{"compound": "Al3CO2", "space_group": "P3", "method": "r²SCAN+rVV10", "formation energy [eV per atom]": -1.83}
{"compound": "CuPN2", "space_group": "#122", "method": "diffusion Monte Carlo on cohesion (with LDA's fixed nodes)", "cohesive energy by diffusion Monte Carlo [eV per atom]": 4.31}
{"compound": "InGeTe", "space_group": "R-3m", "method": "r²SCAN+rVV10", "shear modulus [GPa]": 17, "Young's modulus [GPa]": 43}
{"compound": "Cd6TeSe5", "space_group": "#25", "method": "DD-r²SCANH with spin-orbit coupling", "theoretical band gap [eV]": 1.46}
{"compound": "barium titanium borate (BaTi(BO3)2)", "space_group": "#167", "method": "r²SCAN+rVV10", "theoretical band gap [eV]": 2.89}
{"compound": "Mn2SnGe", "space_group": "#187", "method": "r2SCAN meta-GGA", "magnetic moment [μB per atom]": 1.60}
{"compound": "LiCuMn2O4", "space_group": "#12", "system": "double counting: following, bands: pbesol, kelvin: 600", "method": "PBEsol+DMFT at 600 K, paramagnetic", "gap of the paramagnet by DMFT [eV]": 1.5, "paramagnet's largest lasting local moment along one axis by DMFT [μB]": 3.90, "largest instantaneous local moment along one axis by DMFT [μB]": 3.98}
{"compound": "Fe6CoRu2Rh2Ga", "space_group": "#10", "method": "r2SCAN meta-GGA", "formation energy [eV per atom]": -0.18}
{"compound": "CuPI5", "space_group": "#143", "method": "r²SCAN+rVV10", "magnetic moment [μB per atom]": 0.00}
{"compound": "Y2WN4", "space_group": "#227", "system": "spin-paired calculation", "method": "r2SCAN meta-GGA", "volume [Å³ per atom]": 14.2}
{"compound": "Al2NbVTe6", "space_group": "P1", "method": "r²SCAN+rVV10", "theoretical least direct gap [eV]": 0.23}
{"compound": "CrFeB2", "space_group": "#26", "method": "DFT (PBEsol)", "magnetic moment [μB per atom]": 0.46}
{"compound": "Mg2BeO3", "space_group": "#36", "method": "r2SCAN meta-GGA", "volume [Å³ per atom]": 8.7}
{"compound": "technetium mononitride (TcN)", "space_group": "#127", "method": "r2SCAN meta-GGA", "density [g/cm³]": 8.53, "cohesive energy [eV/atom]": 5.63, "states at Fermi level [per eV per atom]": 0.551}
{"compound": "CaYCuO3", "space_group": "#57", "method": "r2SCAN meta-GGA", "formation energy [eV per atom]": -2.79}
{"compound": "Cu2O(SeO4)", "space_group": "#12", "method": "r²SCAN+rVV10", "largest atomic moment [μB]": 0.64, "magnetisation [T]": 0.00, "lead of parallel spins over the best other order [meV per magnetic atom]": -16.9}